Calculated properties

Within optB88-vdW//rev-vdW-DF2, the Si-terminated HfSi(210) (axes b < c < a) step SiN(CH3)2* + H* → HN(CH3)2* + Si* (remark: the same calculation in rev-vdW-DF2 missed its lab check) is found to have an activation energy relative to the separately adsorbed reactants of 1.62 eV. Within HISS, tungsten on the hafnium site near the a-HfO2/1L-WSe2 interface (site in the amorphous HfO2 film, 5.9 Å off interface 1, CN = 7 (O)) (remark: one site in one model; the same calculation in HSE06 missed its lab check) is found to have a defect level (+2/+1) above the valence band edge of monolayer WSe2 of 0.04 eV and a defect level (+1/0) above the valence band edge of monolayer WSe2 of 0.45 eV. A Ga atom (with a share of the trapped electrons; neighbours O at 1.90, 1.90 and 1.92 Å; nearest metal Zn at 2.34 Å; 1.37 Å from the defect) at an O vacancy (charge 0; the missing O was bonded to 2 Ga and 1 Zn; nearest metals Ga at 1.4 Å, Zn at 1.9 Å, Ga at 2.0 Å, Ga at 3.3 Å and Ga at 3.4 Å) in a-Ga-Zn-O (cation ratio Ga:Zn = 1:1) was studied in LAK ΔSCF on r2SCAN geometries (remark: not checked against measurements; a learned potential made the glass), where its Ga 2p binding energy relative to the average for gallium in the defect-free film equals -1.00 eV. A Zn atom (bonded to 4 O at 1.93 to 2.07 Å) in a-Ga-Zn-O (cation ratio Ga:Zn = 1:5) (no defects, quench #6) was studied in HSE06 on r2SCAN geometries (remark: such values missed their lab check; a learned potential made the glass), where its ⁶⁷Zn quadrupole coupling constant (C_Q) equals 15.5 MHz. Within r2SCAN+rVV10, N2H4 adsorbed on hydroxylated monoclinic HfO2(001), with 7.6 bridging OH per nm² (coverage 0.95 per nm², intact) is found to have a deformation energy of the substrate of 0.65 eV, an adsorbate distortion energy of 0.12 eV, an interaction energy between the deformed adsorbate and the deformed surface of -2.26 eV, a non-local van der Waals contribution to the adsorption energy of -0.31 eV, a zero-point energy change upon adsorption (ΔZPE) of 0.14 eV and a highest adsorbate harmonic frequency of 3513 1/cm. the Si-N cleavage reaction in silicon nitride wet etching by aqueous H2PO4⁻ (model cluster Si(NHSiH3)F2-NHSiH3) (3 extra explicit H2O, [etchant] = 1 M, associative alternative to the lowest pathway found) was studied in r2SCAN-D4/SMD//B3LYP-D4 (remark: this method missed its lab check; ωB97M-V's Si-N barriers are far below those from measured etch rates), where its effective activation Gibbs energy at 25 °C (maximum rise above the lowest preceding minimum, reactants included) equals 37.7 kJ mol⁻¹. Within HSE06 on r2SCAN+rVV10 geometries, 2H-WS2 (space group P63/mmc) doped with 2.3×10²¹ cm⁻³ chlorine occupying 6.25% of the sulfur sites (bulk van der Waals crystal, ordered neutral dopants, lattice fixed at undoped-host r2SCAN+rVV10 values, 3m site, without spin-orbit coupling) (remark: not checked against measurements; another form is close in energy, and other methods may prefer it) is found to have an energy of the conduction-band valley on the K→H line at 0.25 of its length relative to the CB minimum, undoped host of 0.125 eV. Within HISS, an O vacancy with added NH near the interface of amorphous Al2O3 on amorphous In3GaZn2O8 (0.4 Å into the amorphous In3GaZn2O8 from interface 1) (remark: one site in one model; a metastable level in HSE06; the passivant doesn't stay bonded at the defect; includes a wider rearrangement of the stack; an unsure charge correction; its depth differs with its charge; the same calculation in HSE06 missed its lab check) is found to have a defect level (+6/+5) above E_V of a-In3GaZn2O8 of 2.17 eV and a defect level (+5/+4) above E_V of a-In3GaZn2O8 of 1.60 eV. Gallium-site cadmium neighboring nitrogen-site phosphorus in wurtzite GaN in P6_3mc (charge 0, spin 1/2, about Cs symmetry, nucleus: Ga with 4 N at 1.92 to 1.96 Å, 5.04 Å from the atom with the most spin, mean of 2 alike) was studied in HSE06, where its C_Q(⁶⁹Ga) equals 8.98 MHz, its η_EFG equals 0.43, its net unpaired spin inside the atomic Voronoi polyhedron equals 0.004 electrons, its p-orbital spin population in the atom's PAW sphere equals 0.001 electrons and its d contribution to the site's PAW-sphere spin magnetisation equals 0.004 electrons. amorphous TiSi2O6 with one added Ni atom (cell average, taking the minimum-energy configuration from each cell) was studied in PBEsol on r2SCAN geometries (remark: not checked against measurements; a learned potential made the glass; an electronic state is unsure), where its (1+/0) CTL above the VBM equals 1.91 eV. MoO2F2 adsorbed on Mo(110) precovered with 10.7 CO per nm² (1.12 nm² cell) was studied in RPBE//rev-vdW-DF2 (remark: the same calculation in rev-vdW-DF2 missed its lab check on clean surfaces; it may split as it lands), where its change in adsorption energy relative to the clean surface (positive = weaker binding) equals 2.95 eV. An O atom (neighbours Ga at 1.86 Å (which has 4 O), In at 2.02 Å (4 O), In at 2.34 Å (5 O); 1.7 Å from the defect) at an O vacancy (charge +2; the missing O was bonded to 2 In and 1 Ga; nearest metals In at 1.6 Å, Ga at 2.6 Å, In at 2.6 Å, Ga at 3.1 Å and Ga at 3.6 Å) in a-In-Ga-O (cation ratio In:Ga = 1:2) was studied in HSE06 ΔSCF on r2SCAN geometries (remark: not checked against measurements; a learned potential made the glass; includes a lasting rearrangement of the glass; without the cell's charged background, about 0.2 eV higher per unit of positive charge), where its O 1s binding energy relative to the average for oxygen in the defect-free film equals 0.21 eV. Within r2SCAN, Zr at the Σ3 (112)[1-10] symmetric tilt grain boundary in bcc W (substituting on the most compressed W site, one solute atom per 0.74 nm²) (remark: this method missed its lab check) is found to have an E_seg vs. substitutional solute in bulk W (E_seg < 0: segregation favored) of 0.12 eV. Gallium-site magnesium neighboring hydrogen in an interstitial position in zinc-blende GaP in F-43m (charge -1, spin 1/2, about Cs symmetry, nucleus: Ga with 4 P at 2.35 to 2.36 Å, 3.87 Å from the atom with the most spin) was studied in r2SCAN on HSE06 geometries (remark: this charge is never the stable one; the isotropic part lacks core polarization; in a test radical the isotropic part was over 25% off the all-electron value), where its ⁶⁹Ga isotropic hyperfine coupling equals 127 MHz and its dipolar hyperfine coupling T(⁶⁹Ga) (A∥ = A_iso + 2T) equals 5.31 MHz. Within DLPNO-CCSD(T)/CBS//B3LYP-D4 plus ωB97M-V/SMD solvation, the Si(OH)F2-CH3 + H2O2 reaction in water (Si–C bond oxidation, low-k OSG cluster model) (with 3 extra water molecules treated explicitly, 1 mol L⁻¹ etchant, oxidation via a multistep mechanism) (remark: this method missed its lab check) is found to have an effective activation Gibbs energy at 25 °C (maximum rise above the lowest preceding minimum, reactants included) of 142.6 kJ mol⁻¹ and a base-10 logarithm of the per-bond Eyring rate in s⁻¹ at 25 °C and an etchant concentration of 1 mol L⁻¹ of -12.2. Sr on Hf's site next to W on Hf's site in HfZrO4 in Pc (polar orthorhombic phase, Hf and Zr in alternate (001) planes, charge +1, spin 1/2, about C1 symmetry, nucleus: Zr with 7 O at 2.03 to 2.29 Å, 4.02 Å from the atom with the most spin) was studied in HSE06 (remark: this charge is never the stable one), where its quadrupolar coupling constant of ⁹¹Zr equals 22.0 MHz, its η_EFG equals 0.49, its net unpaired spin inside the atomic Voronoi polyhedron equals 0.008 electrons, its site-projected net spin of s character (PAW sphere) equals 0.002 electrons, its p-orbital spin population in the atom's PAW sphere equals 0.003 electrons and its d contribution to the site's PAW-sphere spin magnetisation equals 0.003 electrons. Within LAK on r2SCAN geometries, an O atom (bonded to 3 In; 3.32 Å from the defect) at interstitial H (charge -1; as a hydroxyl; nearest metals In at 2.3 Å, Zn at 2.3 Å, Zn at 2.6 Å, In at 2.7 Å and In at 2.8 Å) in amorphous In-Ga-Zn oxide (In:Ga:Zn = 3:1:1) (remark: such values missed their lab check; a learned potential made the glass; it may ionize in a larger cell; metals trap two of the electrons, and in HSE06 such forms are almost never as stable as charge +1) is found to have a nuclear quadrupole coupling constant C_Q of ¹⁷O of 4.37 MHz. Within r2SCAN on rescaled PBEsol geometries, a free-standing 0.59 nm diameter [100] nanowire of Ni in Fm-3m (9 atoms per repeat) (remark: not checked against measurements) is found to have an energy ΔE above the bulk crystalline phase (T = 0 K) of 1.277 eV/atom and a (E − E_bulk)/A at 0 K (A the nominal surface area) of 2.86 J/m2. Within HSE06 on r2SCAN+rVV10 geometries, wurtzite AlN co-doped with Zn (16.7% of cation sites) and Ge (16.7% of cation sites) (cell relaxed to zero stress, single Al32Zn8Ge8N48 SQS, all units switched together via the layered hexagonal phase) (remark: not checked against measurements) is found to have an energy barrier for polarization reversal of 333.6 meV per formula unit. Within r2SCAN+rVV10, the reaction H(g) + F* → HF(g) (abstraction by a radical) at a surface Si atom on F/Si(111) (A = 1.15 nm² per surface cell) (remark: this method missed its lab check on barriers) is found to have an E_a (relative to the adsorbed state) of 0.88 eV, a transition state energy with respect to the isolated reactants of 0.83 eV, a reverse reaction barrier relative to the adsorbed product state of 1.36 eV and an overall reaction barrier, maximum energy rise from any state to a subsequent state, including product desorption of 0.88 eV. The reaction O-H* + TaF5 → O-TaF4* + HF (first ligand exchange) on α-Al2O3(0001) bearing 15.3 bridging OH per nm² (hydroxylated) (in-plane supercell area of 1.37 nm²) was studied in r2SCAN+rVV10 (remark: not checked against measurements), where its energy of the separated products relative to the separated reactants equals -1.56 eV, its reaction energy ΔE_r before product desorption, referenced to the separated reactants equals -2.32 eV and its gaseous product desorption energy equals 0.76 eV. Within r2SCAN+rVV10 with HSE06 band edges, Au on Mo's site in α-MoO3 in Pnma (in the growth that favours it most, with chemical potentials relative to the elements of 0 eV for Au and -4.98 eV for Mo) (remark: not checked against measurements) is found to have a ΔE_f(q = +1) with the Fermi energy at the VBM of 4.48 eV, a ΔE_f(q = 0) with the Fermi energy at the VBM of 5.53 eV, a ΔE_f(q = -1) with the Fermi energy at the VBM of 7.84 eV, a ΔE_f(q = -2) with the Fermi energy at the VBM of 10.77 eV, a ΔE_f(q = -3) with the Fermi energy at the VBM of 12.53 eV and a ΔE_f(q = -4) with the Fermi energy at the VBM of 15.49 eV. Within HSE06, oxygen-site nitrogen neighboring tin-site zinc in rutile SnO2 (charge +2, spin 1/2, about C1 symmetry, nucleus: Sn with 6 O at 2.02 to 2.14 Å, 3.18 Å from the atom with the most spin) (remark: the isotropic part lacks core polarization) is found to have a principal ¹¹⁹Sn hyperfine coupling constant of smallest magnitude of 34.1 MHz, a ¹¹⁹Sn HFC tensor principal value (second largest in magnitude) of 36.8 MHz and a largest-magnitude ¹¹⁹Sn A-tensor principal component of 40.0 MHz. Within r2SCAN, N on O's site next to P on Si's site in HfSiO4 in I41/amd (charge -2) is found to have a 2-atom average of the O net atomic charge (Bader) at 1.9 Å from the defect center of -1.44 e, a Q_O (Bader, single atom at r = 2.3 Å from the defect centre) of -1.20 e, a Q_Hf (Bader, single atom at r = 2.7 Å from the defect centre) of 2.69 e, a Q_Si (Bader, single atom at r = 2.9 Å from the defect centre) of 3.12 e, a Q_Hf (Bader, single atom at r = 2.9 Å from the defect centre) of 2.66 e and a 2-atom average of the O net atomic charge (Bader) at 3.1 Å from the defect center of -1.46 e.